Crystal	Space group	Case	Theory	Remark	Result
zinc-blende SiGe	-	$\mathrm{Se_{Si}}$, an ordered alloy, charge +1, spin 1/2, about Td symmetry, nucleus: Se with 4 Ge at 2.59 to 2.60 Å, part of the defect, 2.59 Å from the atom with the most spin	HSE06	the isotropic part lacks core polarization; in a test radical the isotropic part was over 25% off the all-electron value	principal ⁷⁷Se hyperfine value (smallest in size) 2095 MHz; principal ⁷⁷Se hyperfine value (middle in size) 2095 MHz; principal ⁷⁷Se hyperfine value (largest in size) 2095 MHz
In-Ga-Zn oxide (amorphous, 2:1:3 metal atomic ratio)	-	O atom (bonded to 1 In, 1 Ga and 2 Zn; 2.99 Å from the defect) at an O vacancy (charge 0; the missing O was bonded to 1 In and 3 Zn; nearest metals In at 1.4 Å, Zn at 1.9 Å, Zn at 2.0 Å, Zn at 2.2 Å and Zn at 3.2 Å)	r²SCAN	such values missed their lab check; a learned potential made the glass	quadrupole coupling C_Q of ¹⁷O -1.88 MHz; field-gradient asymmetry η 0.74
chd(ads) → cyclo[CH$_{2}$CHCHCHCHCH](ads) + H(ads) on CH$_{2}$CHCH$_{2}$-precovered Mo(110) (2.7 CH$_{2}$CHCH$_{2}$ per nm²)	-	1.12 nm² cell, chd: 1,3-cyclohexadiene	harmonic transition-state theory on r²SCAN+rVV10//rev-vdW-DF2	the same calculation in rev-vdW-DF2 missed its lab check on clean surfaces' barriers; the layer rearranges into a higher form than its reference, and a lower one may exist; any barrier to entering the layer is left out; may be too fast, as any rise to the separated fragments isn't counted	log10 of the reaction probability per collision from the gas (300 °C, if the layer doesn't block it) 0.0
free-standing ZrO$_{2}$ slab (parent phase: polar orthorhombic Pca21, orientation: (101), cation layers: 8)	-	c as the polar axis, 3 surface oxygen exchanged one-for-one for NH on each side per 37 Å² cell	r²SCAN+rVV10	not checked against measurements; it may have no barrier to the lower form; only metastable	mean bond length of NH bound to 3 cations (at the polarization's negative face) 2.26 Å; mean Bader charge of NH bound to 3 cations (at the polarization's negative face) -1.26 e; mean bond length of NH2 bound to 1 cation (at the polarization's negative face) 2.08 Å; mean Bader charge of NH2 bound to 1 cation (at the polarization's negative face) -0.63 e; mean bond length of O bound to 3 cations (at the polarization's negative face) 2.11 Å; mean Bader charge of O bound to 3 cations (at the polarization's negative face) -1.32 e
h-BN	-	$\mathrm{Vac_{N}}$–$\mathrm{Si_{B}}$ pair, at the measured lattice, charge +1, spin 1/2, about C2 symmetry, nucleus: N with 3 B at 1.42 to 1.47 Å, 1.42 Å from the atom with the most spin, mean of 2 alike	PBEsol on HSE06 geometries	-	isotropic ¹⁴N hyperfine coupling a 1.91 MHz; axial ¹⁴N hyperfine coupling b (A∥ = a + 2b) 0.88 MHz; quadrupole coupling eQVzz/h of ¹⁴N -0.42 MHz; net spin on the atom (in its Voronoi cell) 0.007 electrons
clean (100) facet of TiN	-	ordered monolayer of the amine C10H6F17N (R-NH2 → RNH2*, R = 1H,1H,2H,2H-perfluorodecyl), 3.74 molecules per square nanometre, with 2 in the computational cell	rev-vdW-DF2	not checked against measurements	reaction energy per molecule (from the uncoated surface and the gas, negative if favourable) -1.52 eV; reaction energy per area (from the uncoated surface and the gas, negative if favourable) -5.7 eV/nm²; work function of the uncoated surface 3.18 eV
Zn$_{2}$SnO$_{4}$ (P$_{4122}$) doped with 1.5×10^21 cm^-3 Ce on Sn sites (12.5% substitution)	-	periodically doped with neutral impurities, r2SCAN cell parameters from before doping, excluding SOC	HSE06 on r²SCAN geometries	not checked against measurements	shift of the valence band edge on doping (aligned at the host's cores) 0.004 eV; spectral weight kept by the valence band edge 96 %; share of the valence band edge on Ce 0.8 %; shift of the conduction band edge on doping (aligned at the host's cores) 0.195 eV; spectral weight kept by the conduction band edge 90 %; share of the conduction band edge on Ce 1.1 %
diffusion of the interstitial H along the Σ5 (210)[001] symmetric tilt grain boundary in diamond-cubic Si	-	charge 0	HSE06	not checked against measurements	migration barrier (along [001]) 0.35 eV; migration barrier (along [1-20]) 0.65 eV; migration barrier in the easiest direction minus the bulk's -0.05 eV; migration barrier in the easiest direction minus the bulk's, plus the segregation energy -0.46 eV
reaction HfCp2* + H* → Hf(Cp)* + CpH* on Hf/N-terminated HfN(100)	-	-	RPBE//rev-vdW-DF2	this method puts whole depositions too far uphill	reaction energy (each species adsorbed separately) 0.50 eV
PtAl2	Fm-3m	free-standing 0.76 nm diameter [110] nanowire, 11 atoms per repeat, as Al7Pt4	RPBE on rescaled r²SCAN geometries	run without spin, though it may be magnetic	density of states at the Fermi level 0.990 states/(eV atom)
reaction Si2H6* → 2 SiH3* on Ni-terminated δ-Ni2Si(100) (axes b < a < c) precovered with 5.7 Cl per nm²	-	periodic surface cell of 1.05 square nanometres	optB88-vdW//rev-vdW-DF2	not checked against measurements; the layer rearranges into a higher form than its reference, and a lower one may exist; it may split as it lands	reaction energy (each species adsorbed separately) -1.10 eV
amorphous indium-gallium oxide (1:1 In:Ga)	-	O atom (neighbours In at 2.04 Å (which has 5 O), In at 2.06 Å (6 O), In at 2.10 Å (5 O); 2.69 Å from the defect) at an O vacancy (charge 0; the missing O was bonded to 3 In and 1 Ga; nearest metals In at 1.7 Å, Ga at 1.8 Å, In at 2.2 Å, In at 2.6 Å and Ga at 3.0 Å)	LAK on r²SCAN geometries	such values missed their lab check; a learned potential made the glass	quadrupole coupling C_Q of ¹⁷O 3.78 MHz; field-gradient asymmetry η 0.38
HfZrO$_{4}$	Pc	$\mathrm{C_{O}}$, polar orthorhombic phase, Hf and Zr in alternate (001) planes, charge +3, at a 4-fold site of O, C1 symmetry, local vibrational mode: the highest of 2	HSE06 at r²SCAN's lattice	its lab check passed, but had no case like this	harmonic wavenumber 1101 cm-1
amorphous In-Zn oxide (In:Zn = 1:2)	-	O atom (bonded to 1 In and 4 Zn; to 1 In and 3 Zn without the defect; 3.79 Å from the defect) at an O vacancy holding one H (charge +1; as H on metal; the missing O was bonded to 3 In and 2 Zn; nearest metals Zn at 1.9 Å, In at 2.1 Å, In at 2.5 Å, In at 2.7 Å and Zn at 2.7 Å)	HSE06 on r²SCAN geometries	such values missed their lab check; a learned potential made the glass	quadrupole coupling C_Q of ¹⁷O 2.05 MHz
a bilayer of GaSe-type Ga2SSe (S-Ga-Ga-Se from the bottom) on SnS2 in AbC BccB stacking	-	sites lettered from the bottom, anions in capitals, strained to a common lattice	LDA	not checked against measurements	valence band maximum relative to the vacuum above -5.970 eV; conduction band minimum relative to the vacuum above -5.166 eV
migration of B along a Σ3 [1-10](111) symmetric tilt grain boundary in fcc-Rh	-	-	RPBE	the same calculation in r2SCAN missed its lab check	activation energy including any defect formation (along [1-10]) 1.59 eV; activation energy including any defect formation (along [11-2]) 1.59 eV; activation energy in the easiest direction minus the bulk's -0.45 eV; activation energy in the easiest direction minus the bulk's, plus the segregation energy -0.45 eV
H at an interstitial site near the interface between (001)-oriented bixbyite In$_{2}$O$_{3}$ and an amorphous Al$_{2}$O$_{3}$ overlayer	-	2.6 Å into the bixbyite In2O3 from interface 2, bonded to 1 O at charge +1, bonded to 1 Al + 1 In at charge -1	r²SCAN	one site in one model; a metastable level in HSE06; not converged with the cell's size; its depth differs with its charge; the same calculation in HSE06 missed its lab check	transition level above valence band of bixbyite In2O3 (0/-1) 0.77 eV
gaseous MoO2Cl2(py)	-	name: dichlorodioxo(pyridine)molybdenum	G0W0@ωB97X-D3(BJ)//ωB97X-D3(BJ)	not checked against measurements	binding energy of occupied level 13 (counted from the highest, with levels of like energy grouped) 14.1 eV; binding energy of occupied level 14 (counted from the highest, with levels of like energy grouped) 14.4 eV; binding energy of occupied level 15 (counted from the highest, with levels of like energy grouped) 14.7 eV; binding energy of occupied level 16 (counted from the highest, with levels of like energy grouped) 15.2 eV; binding energy of occupied level 17 (counted from the highest, with levels of like energy grouped) 15.6 eV; binding energy of occupied level 18 (counted from the highest, with levels of like energy grouped) 16.0 eV
Cl substituting for Cu at the Σ5 (210)[001] symmetric tilt grain boundary in fcc Cu	-	one Cl atom per 0.14 nm² of boundary, pulled along its normal at 0 K with the lateral lattice held, 30-site bicrystal 3.6 Å across at its narrowest with boundaries 12 Å apart, strain counted from the clean bicrystal's length, tension positive	r²SCAN	-	normal stress (at 18% strain) 4.5 GPa; normal stress (at 21% strain) 7.2 GPa; normal stress (at 24% strain) 9.5 GPa; normal stress (at 24.75% strain) 9.9 GPa
uncovered W(110) surface	-	reaction Pt(MeCp)Me3 → Pt(MeCp)Me2* + Me* (dissociative adsorption), 1.13 nm² simulation cell	RPBE//r²SCAN+rVV10	not checked against measurements	reaction energy (from the separated reactants to the product) -2.42 eV
loss of one Cl atom from adsorbed AlH$_{3}$Cl to the surface, forming AlH$_{3}$* and Cl*, on Al-terminated NiAl(100)	-	-	harmonic transition-state theory on RPBE//rev-vdW-DF2	-	log10 of the forward rate constant in s⁻¹ (200 °C) 7.8; log10 of the forward rate constant in s⁻¹ (300 °C) 8.6; log10 of the forward rate constant in s⁻¹ (400 °C) 9.2; log10 of the backward rate constant in s⁻¹ (300 °C, per site at unit coverages) 9.2
amorphous In-Zn oxide (In:Zn = 1:1)	-	O atom (bonded to 3 In and 1 Zn; 3.79 Å from the defect) at interstitial H (charge +1; as a hydroxyl; nearest metals In at 2.6 Å, In at 2.7 Å, In at 2.8 Å, Zn at 3.0 Å and In at 3.1 Å)	r²SCAN	not checked against measurements; a learned potential made the glass; without the cell's charged background, about 0.2 eV higher per unit of positive charge; with the core hole its sign may differ	initial-state O 1s binding-energy shift (relative to its element's mean in the defect-free film) 0.52 eV; initial-state O 1s binding-energy shift (relative to the same atom without the defect) 0.21 eV
V_O–N complex near the a-Al$_{2}$O$_{3}$/a-InGaZnO$_{4}$ interface	-	6.6 Å from interface 2 on the amorphous InGaZnO$_{4}$ side	HSE06	one site in one model; a metastable level; the glass itself may hold the carrier; includes a wider rearrangement of the stack; an unsure charge correction; its depth differs with its charge; this method missed its lab check	transition level above valence band of amorphous InGaZnO4 (+2/+1) 1.93 eV
amorphous indium-gallium oxide (3:1 In:Ga)	-	In atom (bonded to 6 O; 3.85 Å from the defect) at an O vacancy with one H 2.3 Å away (charge -1; as H on metal; the missing O was bonded to 4 In; the metals nearest to the vacant site are Ga at 1.6 Å, In at 2.2 Å, In at 2.3 Å, In at 2.6 Å and In at 3.7 Å)	HSE06 on r²SCAN geometries	such values missed their lab check, which had only other elements; a learned potential made the glass; it may ionize in a larger cell; metals trap two of the electrons, and in HSE06 such forms are almost never as stable as charge +1	quadrupole coupling C_Q of ¹¹⁵In -222 MHz
gaseous AlMeEt	-	name: ethyl(methyl)aluminium	G0W0@ωB97X-D3(BJ)//ωB97X-D3(BJ)	not checked against measurements	binding energy of occupied level 7 (counted from the highest, with levels of like energy grouped) 13.0 eV; binding energy of occupied level 8 (counted from the highest, with levels of like energy grouped) 13.9 eV; binding energy of occupied level 9 (counted from the highest, with levels of like energy grouped) 14.6 eV; binding energy of occupied level 10 (counted from the highest, with levels of like energy grouped) 15.1 eV; binding energy of occupied level 11 (counted from the highest, with levels of like energy grouped) 20.0 eV; binding energy of occupied level 12 (counted from the highest, with levels of like energy grouped) 21.9 eV
TiSi$_{2}$	Cmcm	$\mathrm{B_{i}}$ migration, B kicks out Si and takes its lattice site en route	r²SCAN	not checked against measurements; one hop wasn't confirmed by a DFT saddle, so a barrier may be higher; reaching this path from the most stable site may cost more	migration barrier for diffusion within the (010) plane (without zero-point energy) 1.52 eV; migration barrier for diffusion within the (010) plane (with zero-point energy) 1.47 eV
MgAl$_{2}$O$_{4}$	Fd-3m	spinel, shear system (111)[11-2], other stress components relaxed	r²SCAN	-	lowest phonon frequency (over a small supercell's wavevectors without the translations, negative if imaginary, at 31.5% shear strain) 2.91 THz
the aqueous cleavage of the Si-O bond of SiF3-OZr(OH)3 (a cluster model of a silicate of Zr) by H3PO4	-	3 further explicit waters, etchant at 1 mol/L, associative path	ωB97M-V/SMD//B3LYP-D4	this method missed its lab check; includes the metal's uptake of water; the metal may hold too few waters; forms with a further bridge, which can be much lower, were left out	Gibbs energy of the reactant complex relative to the separated reactants (25 °C) -54.8 kJ/mol; Gibbs energy of the first transition state relative to the separated reactants (Si-O forms, 25 °C) -21.3 kJ/mol; Gibbs energy of the first intermediate relative to the separated reactants (adduct, 25 °C) -57.2 kJ/mol; Gibbs energy of the second transition state relative to the separated reactants (2 H transfers, 25 °C) -18.9 kJ/mol; Gibbs energy of the second intermediate relative to the separated reactants (adduct, 25 °C) -35.5 kJ/mol; Gibbs energy of the product complex relative to the separated reactants (25 °C) -3.2 kJ/mol
antipolar orthorhombic (Pbca) Hf0.5Zr0.5O2 with N on 3.12% of the anion sites and F on 3.12% of the anion sites	-	no applied stress, one SQS realization with cell contents Hf$_{16}$Zr$_{16}$O$_{60}$N$_{2}$F$_{2}$	r²SCAN+rVV10	-	volume per cation site 33.44 Å³
short-circuited TiN(111)/Pca2_1-Hf$_{0.5}$Zr$_{0.5}$O$_{2}$(001)/TiN(111) heterostructure with each electrode terminated by its Ti plane	-	8 cation planes thick, ordered alloy, rock-salt TiN strained to fit the film, abrupt single-domain model, polarization counted from cubic fluorite, with Pt in place of the metal of the electrode's first plane at its top interface, at the top electrode	spin-polarized r²SCAN+rVV10 on geometries relaxed without spin	the same calculation in r2SCAN+rVV10 missed its lab check; an electrode reconstructed; includes any change in the interface's bonding	change in the electron barrier on polarization switching (pointing away from the electrode minus toward it) -0.25 eV
wurtzite AlN	P6$_{3}$mc	$\mathrm{Y_{Al}}$–$\mathrm{Y_{Al}}$ pair, charge -1, spin 1/2, about Cs symmetry, nucleus: Al with 4 N at 1.86 to 1.94 Å, 3.08 Å from the atom with the most spin	DD-PBE0 on HSE06 geometries	-	net spin on the atom (in its Voronoi cell) 0.140 electrons
In-Ga-Zn oxide (amorphous, 5:1:6 metal atomic ratio)	-	In atom (bonded to 6 O; 3.27 Å from the defect) at an O vacancy (charge 0; the missing O was bonded to 4 Zn; nearest metals Zn at 1.5 Å, Zn at 1.6 Å, Zn at 1.7 Å, Zn at 2.9 Å and Zn at 3.2 Å)	LAK on r²SCAN geometries	such values missed their lab check, which had only other elements; a learned potential made the glass	quadrupole coupling C_Q of ¹¹⁵In 314 MHz